Calculated properties

an adsorbed Mn monomer on Ag(111) stretched biaxially by 1.5% was studied in r2SCAN+rVV10, where its distance to the nearest Ag atom (at its lowest site) equals 2.66 Å, its height above the clean surface's outermost atom (at its lowest site) equals 2.01 Å, its Bader charge (at its lowest site) equals 0.55 e, its magnitude of its Hirshfeld spin moment (at its lowest site) equals 5.00 μB and its energy in the hcp hollow less that in the fcc hollow equals 0.004 eV.